First-principles data

Crystal, Case, Functional, Remark, Largest atomic spin magnetic moment [μB]
VSiO3, "(001) film, about 10 Å thick (on the ordered crystal's own axes)", HSE06, not the ground state, 2.256